Calculated properties

| Crystal | Space group | Functional | Theoretical band gap Eg [eV] |
|---|---|---|---|
| CdHgS2 | No. 8 | HSE06@PBE | 1.26 |